the study of a defect in HSE06 (with r²SCAN's lattice and size correction) run on Ga3AlP4 (gallium aluminum phosphide) (P-43m), germanium on the aluminum site finished: defect's donor level by HSE06, below the conduction-band bottom = 0.07 eV, defect's deepest level by HSE06, from the nearer band edge = 0.07 eV
the study of a defect in HSE06 (with r²SCAN+rVV10's lattice and size correction) run on cubic As4O6, silicon on the arsenic site finished: defect's donor level by HSE06, below the conduction-band bottom = 3.74 eV, defect's acceptor level by HSE06, above the valence-band top = 4.07 eV, defect's deepest level by HSE06, from the nearer band edge = 1.69 eV
the study of a defect in HSE06 (with r²SCAN+rVV10's lattice and size correction) run on Al4As3Sb (P-43m), molybdenum on the aluminum site finished: defect's donor level by HSE06, below the conduction-band bottom = 0.51 eV, defect's deepest level by HSE06, from the nearer band edge = 0.51 eV
the study of a defect in HSE06 (with r²SCAN+rVV10's lattice and size correction) run on PbS (Cmcm), interstitial Te finished: defect's donor level by HSE06, below the conduction-band bottom = 1.15 eV, defect's deepest level by HSE06, from the nearer band edge = 0.50 eV
a hydrogen-like model (on r²SCAN+rVV10's band mass) run on As4CdIn4S (R3m), selenium on the arsenic site (remark: a hydrogen-like estimate) finished: defect's donor level by HSE06, below the conduction-band bottom = 0.00 eV, defect's deepest level by HSE06, from the nearer band edge = 0.00 eV
the study of a defect in HSE06 (with r²SCAN+rVV10's lattice and size correction) run on NaCa2Cl5 (sodium calcium chloride) (Cmcm), gallium on the calcium site finished: defect's donor level by HSE06, below the conduction-band bottom = 3.37 eV, defect's acceptor level by HSE06, above the valence-band top = 3.30 eV, defect's deepest level by HSE06, from the nearer band edge = 3.30 eV
the study of a defect in HSE06 (on r²SCAN's structures) run on Sr2Al2O5 (Ima2), Sn on Al's site finished: defect's donor level by HSE06, below the conduction-band bottom = 1.45 eV, defect's acceptor level by HSE06, above the valence-band top = 3.12 eV, defect's deepest level by HSE06, from the nearer band edge = 1.45 eV
the study of a defect in HSE06 (with r²SCAN's lattice and size correction) run on Ag3PS4 (Pmn21), platinum on the silver site finished: defect's donor level by HSE06, below the conduction-band bottom = 1.71 eV, defect's acceptor level by HSE06, above the valence-band top = 1.20 eV, defect's deepest level by HSE06, from the nearer band edge = 1.06 eV
the study of a defect in HSE06 (with r²SCAN's lattice and size correction) run on Zr5Ti7O24 (zirconium titanium oxide) (Pc), antimony on the zirconium site finished: defect's donor level by HSE06, below the conduction-band bottom = 1.67 eV, defect's acceptor level by HSE06, above the valence-band top = 3.20 eV, defect's deepest level by HSE06, from the nearer band edge = 1.67 eV
a hydrogen-like model (on r²SCAN's band mass) run on InGaN2 (indium gallium nitride) (Pmc21), hafnium on the gallium site (remark: a hydrogen-like estimate) finished: defect's donor level by HSE06, below the conduction-band bottom = 0.01 eV, defect's deepest level by HSE06, from the nearer band edge = 0.01 eV
the study of a defect in HSE06 (with r²SCAN's lattice and size correction) run on CdGa4P4S (R3m), Bi on Cd's site finished: defect's donor level by HSE06, below the conduction-band bottom = 1.03 eV, defect's acceptor level by HSE06, above the valence-band top = 1.78 eV, defect's deepest level by HSE06, from the nearer band edge = 1.03 eV
a hydrogen-like model (on r²SCAN's band mass) run on In2GeSe (I-42d), S on Ge's site (remark: a hydrogen-like estimate) finished: defect's donor level by HSE06, below the conduction-band bottom = 0.00 eV, defect's deepest level by HSE06, from the nearer band edge = 0.01 eV
the study of a defect in HSE06 (with r²SCAN's lattice and size correction) run on β-N4Si3, oxygen interstitial finished: defect's donor level by HSE06, below the conduction-band bottom = 4.99 eV, defect's acceptor level by HSE06, above the valence-band top = 1.94 eV, defect's deepest level by HSE06, from the nearer band edge = 2.48 eV
the study of a defect in HSE06 (with r²SCAN's lattice and size correction) run on SrGe(PO4)2 (C2/c), Ga on Sr's site finished: defect's donor level by HSE06, below the conduction-band bottom = 3.64 eV, defect's acceptor level by HSE06, above the valence-band top = 3.11 eV, defect's deepest level by HSE06, from the nearer band edge = 3.11 eV
the study of a defect in HSE06 (with r²SCAN+rVV10's lattice and size correction) run on MoS2 (molybdenum sulfide) (P63/mmc), technetium on the molybdenum site finished: defect's donor level by HSE06, below the conduction-band bottom = 0.70 eV, defect's acceptor level by HSE06, above the valence-band top = 1.39 eV, defect's deepest level by HSE06, from the nearer band edge = 0.70 eV
the study of a defect in HSE06 (with r²SCAN's lattice and size correction) run on AlAsGaP (R3m), carbon interstitial finished: defect's donor level by HSE06, below the conduction-band bottom = 1.62 eV, defect's acceptor level by HSE06, above the valence-band top = 1.61 eV, defect's deepest level by HSE06, from the nearer band edge = 0.48 eV
the study of a defect in HSE06 (with r²SCAN+rVV10's lattice and size correction) run on Bi2SnS4 (bismuth tin sulfide) (R-3m), manganese on the tin site finished: defect's donor level by HSE06, below the conduction-band bottom = 0.67 eV, defect's deepest level by HSE06, from the nearer band edge = 0.35 eV
the study of a defect in HSE06 (with r²SCAN's lattice and size correction) run on monoclinic MoO4Zn, tin on the zinc site finished: defect's donor level by HSE06, below the conduction-band bottom = 0.04 eV, defect's deepest level by HSE06, from the nearer band edge = 0.65 eV
a hydrogen-like model (on r²SCAN's band mass) run on rutile SnO2 (P42/mnm), Nb on Sn's site (remark: a hydrogen-like estimate) finished: defect's donor level by HSE06, below the conduction-band bottom = 0.02 eV, defect's deepest level by HSE06, from the nearer band edge = 0.02 eV
a hydrogen-like model (on r²SCAN's band mass) run on Cd5ZnO6 (cadmium zinc oxide) (C2/m), copper interstitial (remark: a hydrogen-like estimate) finished: defect's donor level by HSE06, below the conduction-band bottom = 0.00 eV
the study of a defect in HSE06 (with r²SCAN+rVV10's lattice and size correction) run on In7Te10 (indium telluride) (R32), cadmium on the indium site finished: defect's donor level by HSE06, below the conduction-band bottom = 1.14 eV, defect's acceptor level by HSE06, above the valence-band top = 0.64 eV, defect's deepest level by HSE06, from the nearer band edge = 0.64 eV
the study of a defect in HSE06 (with r²SCAN+rVV10's lattice and size correction) run on Mg3Se2Te (Cc), titanium on the magnesium site finished: defect's donor level by HSE06, below the conduction-band bottom = 1.64 eV, defect's deepest level by HSE06, from the nearer band edge = 1.60 eV
the study of a defect in HSE06 (with r²SCAN+rVV10's lattice and size correction) run on XeTe2O2F10 (P21/c), P on Te's site finished: defect's donor level by HSE06, below the conduction-band bottom = 4.19 eV, defect's acceptor level by HSE06, above the valence-band top = 2.10 eV, defect's deepest level by HSE06, from the nearer band edge = 2.10 eV
the study of a defect in HSE06 (with r²SCAN's lattice and size correction) run on BaTa2O6 (barium tantalum oxide) (P-31m), tungsten on the tantalum site finished: defect's donor level by HSE06, below the conduction-band bottom = 2.25 eV, defect's acceptor level by HSE06, above the valence-band top = 4.51 eV, defect's deepest level by HSE06, from the nearer band edge = 2.25 eV